DFT results

With r2SCAN, we obtain for the cerium rhenium hydride CeReH9 (P63/mmc) a resistivity × MFP, worst axis of 182 ×10⁻¹⁶ Ω m² and a current spin polarization of -27 %.

Calculations on intermetallic Ca3Al5 (P63/mmc) with r2SCAN yield a resistivity × MFP, worst axis of 26.0 ×10⁻¹⁶ Ω m².